Simulation summary

ZrMoS2Te2 (Cm, no. 8), two-dimensional crystal, 1 ML by r2SCAN+rVV10 -> D(E) averaged from about 0.2 eV below to about 0.2 eV above EF 0.740 states/eV per atom
BaH4O2Br2 (C2/c, no. 15) by HSE06 -> ΔHf -1.5 eV atom⁻¹; vs experiment: formation enthalpy = -1.5732 eV/atom (298 K)
Li2SiGe3As6 (P1, no. 1) by r2SCAN -> volume 23 Å^3/atom
Y8PtSe3S4 (R-3m, no. 166), neutral Se vacancy, 32-atom supercell, elemental reference states by r2SCAN+SOC (remark: doubtful: it includes the strain energy of another functional's geometry) -> E_f 4.4 eV
La3CuGeS7 (P63) by r2SCAN -> lattice parameter along the a axis 10.37 Å, c lattice constant 5.917 Å; vs experiment: a = 10.294 Å (hexagonal)
W2S3Te (P2/m, no. 10) by TASK -> calculated smallest valence-to-conduction band gap at the same k-point 1.657 eV
BaAs2Te2Se6(110) surface (P-1, no. 2), d_slab = 4.3 Å by HSE06 -> calculated band-gap energy 1.8 eV
Sc3CF3 (R-3, no. 148), two-dimensional crystal, 1 ML by HSE06+D3(BJ) -> E_vac − EF 3.0 eV
SrCu2SiS4 (I-42m) by PBEsol -> isotropic shear modulus μ (Hill approximation) 21.72 GPa, E_Hill 58.71 GPa, elastic tensor component C11 118.3 GPa, elastic tensor component C12 77.89 GPa, elastic tensor component C13 58.37 GPa
Zr6ZnBi2 (P-62m, no. 189) by PBEsol -> ΔHf -0.4 eV atom⁻¹
TiSnTaSe6 (P3m1, no. 156), I atom occupying a Se lattice site (site 6 of 6), 1/24 substitution by r2SCAN+D3(BJ) -> energy of substitution -0.1 eV
Y3RuAu2(101) surface (P4/mmm, no. 123), d_slab = 9.9 Å by PBEsol -> D(E) averaged from about 0.2 eV below to about 0.2 eV above EF 0.743 states/eV per atom
TlInSc2O4 (Cm, no. 8) by HSE06 -> calculated band-gap energy 2.5 eV
Y2Pt3CuGe4 (C222, no. 21), Ir atom occupying a Pt lattice site (4-fold site), 1/9 substitution by HSE06 -> energy of substitution 0.7 eV
Sr2RuRhSi2 (P-4m2, no. 115), neutral B at an interstitial site, cell size N_atoms = 24 by PBEsol -> D(E) averaged from about 0.4 eV below to about 0.4 eV above EF 0.466 states/eV per atom
Ruddlesden-Popper Ba2SnO4, Pb atom occupying a Sn lattice site, 1/5 substitution by HSE06 -> calculated max. energy gap near EF 3.858 eV, calculated E_gap (HOMO-LUMO) 3.858 eV